DFT results

hafnium silicate (HfSiO<sub>4</sub>) [I4<sub>1</sub>/amd], uniaxial [001] strain of +1.5%, laterally clamped
functional: B3PW91
calculated band gap: 7.38 eV
experiment: unstrained HfSiO4 (amorphous): band gap 6.0 eV

Ba<sub>2</sub>CdO<sub>6</sub>Se [Fm-3m]
functional: DFT (PBEsol)
remark: without LO-TO splitting
top optical phonon: 675 cm-1

SrCuZn<sub>2</sub>Ga intermetallic [Imm2]
functional: DFT (PBEsol)
density of states within about 0.2 eV of the Fermi level: 0.511 states/eV per atom
shear modulus (Hill average): 27.33 GPa
Young's modulus (Hill average): 71.72 GPa
Drude plasma energy (mean over directions): 5.680 eV
resistivity times mean free path, ρλ (mean over directions): 11.34 10⁻¹⁶ Ω m²
Poisson's ratio (Hill average): 0.312

BaZnAl<sub>3</sub> intermetallic [I-4m2]
functional: PET-MAD-S 1.6 (machine-learned potential)
shear modulus (Hill average): 33.36 GPa
Young's modulus (Hill average): 82.08 GPa
elastic constant C11: 97.04 GPa
elastic constant C12: 16.60 GPa
elastic constant C13: 35.68 GPa
elastic constant C33: 87.07 GPa

AlHf<sub>4</sub>N<sub>4</sub> (aluminum hafnium nitride) [I4/m], at 4 GPa
functional: DFT (r2SCAN)
density of states within about 0.2 eV of the Fermi level: 0.401 states/eV per atom

chalcopyrite zinc silicon nitride
functional: DFT (PBEsol)
remark: without LO-TO splitting
top optical phonon: 884 cm-1

Ta<sub>2</sub>Au<sub>2</sub>In intermetallic [I4/mmm], constrained to the Ta<sub>2</sub>Rh<sub>2</sub>In lattice
functional: DFT (PBEsol)
resistivity times mean free path, ρλ (along c): 15.04 10⁻¹⁶ Ω m²

LaPdSi (lanthanum palladium silicide) [P-6m2]
functional: AM05
remark: without LO-TO splitting
top optical phonon: 309 cm-1

SrBaSi [P42/mmc]
functional: DFT (PBEsol)
energy of formation: -0.30 eV/atom

CuZn<sub>3</sub> intermetallic [I4/mmm]
functional: optB86b-vdW
calculated band gap: 0.00 eV

BrF<sub>4</sub>Li [I-4]
functional: DFT (PBEsol)
remark: without LO-TO splitting
top optical phonon: 527 cm-1

Ag<sub>2</sub>GaAlS<sub>4</sub> (silver gallium aluminum sulfide) [I-4]
functional: DFT (r2SCAN)
elastic constant C13: 61.05 GPa
elastic constant C33: 81.59 GPa
elastic constant C44: 24.49 GPa
Poisson's ratio (Hill average): 0.366
longitudinal speed of sound in a polycrystal: 4.768 km/s
transverse speed of sound in a polycrystal: 2.192 km/s

Al<sub>2</sub>SSi [I-42d], +2% uniaxial strain parallel to [100]
functional: DFT (PBEsol)
lowest optical phonon at the zone centre (negative if imaginary): 109.3 cm⁻¹
mean lattice thermal conductivity at 300 K: 20.20 W/(m K)
lattice thermal conductivity across the c axis at 300 K: 20.72 W/(m K)
lattice thermal conductivity along the c axis at 300 K: 19.14 W/(m K)
mean lattice thermal conductivity at 300 K with a single isotope of each element: 20.32 W/(m K)

Na<sub>5</sub>CuO<sub>4</sub> (sodium copper oxide) [C2/m]
functional: DFT (PBEsol)
mean electron mass: 1.47 m_e

Zn<sub>3</sub>Ga<sub>2</sub>Se<sub>6</sub> (zinc gallium selenide) [R3], +1% uniaxial strain parallel to [0001]
functional: PET-OMAD-S (machine-learned potential)
energy relative to the unstrained cell: 0.692 meV/atom
uniaxial stress, positive in tension: 0.932 GPa

HfZr3Cu2 [P4mm]
functional: DFT (r2SCAN)
density: 8.386 g/cm³
mean distance to the nearest neighbour: 2.838 Å
lattice constant a: 3.201 Å
lattice constant c: 11.19 Å
mean distance from the Cu site to its 12 nearest neighbours: 2.966 Å

PtPdNi<sub>2</sub>Si<sub>2</sub> (platinum palladium nickel silicide) [P4mm], -1.6% uniaxial strain parallel to [001]
functional: hybrid DFT (HSE06)
calculated band gap: 0.00 eV

ordered Mg<sub>0.4</sub>Zn<sub>0.6</sub>Te [I-4m2], +1.5% uniaxial strain parallel to [110]
functional: DFT (r2SCAN)
lowest optical phonon at the zone centre (negative if imaginary): 35.05 cm⁻¹
mean electronic relative permittivity: 6.551
long-wavelength refractive index (mean over directions): 2.559

Lu3InS [Pm-3m]
functional: PET-MAD-S 1.6 (machine-learned potential)
bulk modulus: 84 GPa

Pb<sub>3</sub>SeSn<sub>2</sub>Te<sub>4</sub> [R3m]
functional: DFT (r2SCAN)
hole mass (harmonic mean over directions): 0.086 m_e

WNi3Mg2 [P4/mmm]
functional: DFT (PBEsol)
bulk modulus: 135 GPa

BaZn2Ni [R3m]
functional: DFT (r2SCAN)
remark: doubtful: two programs disagree under PBEsol
lattice constant c: 16.87 Å

monoclinic barium carbonate, at 8 GPa
functional: LC-ωPBE+SOC
calculated band gap: 12.35 eV

CsIO<sub>4</sub> [F-43m]
functional: DFT (PBEsol)
remark: doubtful
hole mass (harmonic mean over directions): 2.883 m_e